Calculated properties

Compound & Symmetry & Case & Method & Remark & Result \\
\hline
AlB4P3As2 & R3m & - & LDA & - & calculated highest occupied to lowest unoccupied eigenvalue gap 0.107 eV \\
rhombohedral perovskite lanthanum aluminate & - & Ni_{Al} defect, 25% Ni doping & vdW-DF2 & - & calculated highest occupied to lowest unoccupied eigenvalue gap 0.000 eV \\
Zn3YP3 & P63/mmc & Vac_{Y}^{0} defect, supercell of 42 atoms & PBEsol+U & - & calculated highest occupied to lowest unoccupied eigenvalue gap 0.000 eV \\
ZnCu2GeTe4 & I-4 & Sn_{Te} defect, 1/16 substitution & mBEEF & - & calculated highest occupied to lowest unoccupied eigenvalue gap 0.000 eV \\
Ga7PAs2Sb4 & Cm & Se_{As} defect (site 2 of 2), 1/6 substitution & HSE & - & calculated highest occupied to lowest unoccupied eigenvalue gap 0.000 eV \\
titanium disulfide & I41/amd & - & mTASK & - & calculated highest occupied to lowest unoccupied eigenvalue gap 0.000 eV \\
ZrCuBr6 & C2 & - & HSE06+D3(BJ) & - & calculated highest occupied to lowest unoccupied eigenvalue gap 1.892 eV; maximum local spin moment 0.548 μ_B \\
Ga21In3Te10Br2S12 & P3 & small pair separation & r2SCAN+D3(BJ) & - & calculated highest occupied to lowest unoccupied eigenvalue gap 0.000 eV \\
La4Zn3Bi8 & Fmm2 & neutral La-on-Zn antisite (site 1 of 2), 30-atom cell & GGA-PBEsol & - & calculated highest occupied to lowest unoccupied eigenvalue gap 0.000 eV \\
stannite copper zinc germanium selenide & I-42m & Al_{Ge} defect, 1/4 substitution & LDA & - & calculated highest occupied to lowest unoccupied eigenvalue gap 0.000 eV \\
Al3Ga2BAs6 & Cm & Ga_{i}^{0} defect, supercell of 72 atoms & LDA & - & calculated highest occupied to lowest unoccupied eigenvalue gap 0.124 eV \\
Sn3GeSi6 & Cm & - & LDA & - & calculated highest occupied to lowest unoccupied eigenvalue gap 0.066 eV \\
Ga8TeSe3S4 & Pm & neutral Se vacancy (site 1 of 3), 32-atom cell & rVV10 & - & calculated highest occupied to lowest unoccupied eigenvalue gap 0.150 eV \\
monocalcium aluminate & P21/m & C_{O} defect (site 2 of 4), 1/32 substitution & GGA-PBEsol & - & calculated highest occupied to lowest unoccupied eigenvalue gap 0.683 eV \\
AlGa7Te3Se5 & P3m1 & Cl_{Se} defect (site 2 of 5), 1/15 substitution & DD-r2SCANH & - & calculated highest occupied to lowest unoccupied eigenvalue gap 0.000 eV; maximum local spin moment 0.081 μ_B \\
GaIn7Se4S4 & P1 & Br_{Se} defect (site 1 of 4), 1/8 substitution & rVV10 & doubtful: the moment doesn't fit the electron count, so bands are partly filled on this k-mesh & calculated highest occupied to lowest unoccupied eigenvalue gap 0.000 eV \\
chalcopyrite silver gallium selenide & - & Hg_{Ag} defect, 25% Hg doping & GGA-PBEsol & - & calculated highest occupied to lowest unoccupied eigenvalue gap 0.000 eV \\
PbPdTi & F-43m & Ga_{Pb} defect, 1/8 substitution & HSE & - & calculated highest occupied to lowest unoccupied eigenvalue gap 0.000 eV \\
Mn3Al9Si & P63/mmc & Ag substituting for Mn, 1 in 6 & HSE & doubtful: the moment doesn't fit the electron count, so bands are partly filled on this k-mesh & calculated highest occupied to lowest unoccupied eigenvalue gap 0.000 eV; M_tot per cell 9.25 μ_B; maximum local spin moment 2.728 μ_B \\
magnesium tetraboride & Pnma & Lu_{Mg} defect, 1/8 substitution & optB88-vdW & - & calculated highest occupied to lowest unoccupied eigenvalue gap 0.000 eV \\
Sn2Pb3MgS6 & P3m1 & Ge_{Pb} defect (site 1 of 3), 1/9 substitution & LDA & - & calculated highest occupied to lowest unoccupied eigenvalue gap 0.165 eV \\
Sn3GeS3Se5 & P3m1 & Nb_{Sn} defect (site 2 of 3), 1/12 substitution & GGA-PBEsol & - & calculated highest occupied to lowest unoccupied eigenvalue gap 0.000 eV \\
ZnHg2CdTe4 & P-4m2 & Cd_{Zn}^{0} defect, supercell of 32 atoms & GGA-PBEsol & - & calculated highest occupied to lowest unoccupied eigenvalue gap 0.000 eV \\
Pb7SnS8 & P4/mmm & As substituting for S (site 3 of 4), 1 in 16 & HSE & - & calculated highest occupied to lowest unoccupied eigenvalue gap 0.000 eV \\
NaKTeBr6 & P312 & Br_{i}^{0} defect, supercell of 27 atoms & HSE & - & calculated highest occupied to lowest unoccupied eigenvalue gap 1.871 eV; M_tot per cell 1 μ_B; maximum local spin moment 0.437 μ_B \\
SnAt2 & - & In_{Sn} defect in a sheet, 1/12 substitution & HISS & - & calculated highest occupied to lowest unoccupied eigenvalue gap 0.794 eV; M_tot per cell 1 μ_B; maximum local spin moment 0.354 μ_B \\
Ga7InSe6S2 & P3m1 & Pb_{In} defect, 1/4 substitution & HSE06+D3(BJ) & - & calculated highest occupied to lowest unoccupied eigenvalue gap 0.000 eV \\
In2Sb4Se4Te5 & - & Ge_{Sb} defect (site 2 of 4) in a sheet, 1/8 substitution & HSE & - & calculated highest occupied to lowest unoccupied eigenvalue gap 0.000 eV \\
PtSSe & Cm & I_{Se} defect (site 3 of 4), 12.5% I doping & HSE06+D3(BJ) & - & calculated highest occupied to lowest unoccupied eigenvalue gap 0.000 eV \\
In6NP4As & P3m1 & - & WC & - & calculated highest occupied to lowest unoccupied eigenvalue gap 0.000 eV \\
Ra2TeF2 & I4/mmm & As substituting for Te, 1 in 5 & HSEsol & doubtful: the cell's symmetry or starting geometry may have kept it from a lower structure & calculated highest occupied to lowest unoccupied eigenvalue gap 0.000 eV \\
Ga6PSb5 & P3m1 & Vac_{Sb}^{0} defect (site 2 of 5), supercell of 36 atoms & SCAN+rVV10 & - & calculated highest occupied to lowest unoccupied eigenvalue gap 0.000 eV \\